First-principles data

According to r2SCAN, YSn$_{3}$As$_{4}$ [I4/mmm, no. 139] has a density of 6.35 g/cm³, a cohesive energy of 3.58 eV/atom and a states at Fermi level of 0.331 per eV per atom.

According to r²SCAN+rVV10, LiLaTe2 [R-3m] has a density of 5.29 g/cm³, an energy above competing phases of 30 meV/atom and a cohesive energy of 4.29 eV/atom.

At the r²SCAN+U level, Sr$_{2}$CoSbO$_{6}$ [I4/mmm, no. 139] shows a density of 6.05 g/cm³.

According to r2SCAN, LiCuAl$_{5}$ [P4/mmm, no. 123] has a density of 3.06 g/cm³, a cohesive energy of 3.45 eV/atom and a states at Fermi level of 0.296 per eV per atom.